First-principles data

## the transition state in the aqueous cleavage of the Sc-O bond of Sc(OH)2(H2O)-OSc(OH)2(H2O) (a cluster model of Sc2O3) by water, 3 further explicit waters, in pure water, hydrolysis; at this point: Sc-O breaks
ωB97M-V/SMD//B3LYP-D4 results
Sc-O Wiberg bond order (bond to the leaving group): 0.06